HCOOH adsorbed on α-cristobalite SiO2(101) with 4.9 F per nm², coverage 0.61 per nm², intact
functional: r²SCAN+rVV10
remark: not checked against measurements
electronic adsorption energy ΔE_ads, exothermic negative: -0.47 eV

atomic Cl adsorbed on hydroxylated α-Al2O3(0001), with 5.1 terminal OH and 5.1 bridging OH per nm², 0.73/nm² coverage
functional: ωB97M-V//r²SCAN+rVV10
remark: not checked against measurements
electronic adsorption energy ΔE_ads, exothermic negative: -0.59 eV
ΔE_ads relative to ½ Cl2(g): 0.66 eV

OH adsorbed on Si(111), with one CH3 on each top Si atom, coverage 0.87 per nm², intact
functional: RPBE-D3//r²SCAN+rVV10
remark: not checked against measurements; a bond of the surface opens
electronic adsorption energy ΔE_ads, exothermic negative: -1.19 eV

RuO2 on Ru(10-11)
functional: r²SCAN+rVV10//rev-vdW-DF2
remark: the same calculation in rev-vdW-DF2 missed its lab check
adsorbate binding energy (negative = attractive): -6.80 eV
energy of formation from Ru(s), H2O(g) and H2(g): -0.30 eV